Computed values

formula & symmetry & system & functional & remark & result \\
\hline
barium strontium cadmium arsenide BaSrCdAs$_2$ & Cmc2$_1$ & -3% biaxial strain in the (001) plane & PET-OMat-S (machine-learned potential) & without LO-TO splitting & highest phonon wavenumber at q = 0 (without LO–TO splitting) 180 cm-1 \\
Ga-Pb compound Ga$_4$Pb & I4/m & - & PET-OMat-S (machine-learned potential) & - & elastic stiffness constant C$_{44}$ 0.41 GPa; VRH Poisson's ratio 0.445 \\
YFeB$_2$O$_6$ & R$\bar{3}$ & - & r2SCAN & not the ground state & net magnetic moment μ 0.5 μB/atom \\
Mn-Ru-Al compound MnRu$_2$Al & R$\bar{3}$m & - & PBEsol+DMFT & - & largest persistent d-electron local moment in the paramagnet 2.793 μ_B; largest instantaneous d-electron local moment 3.133 μ_B \\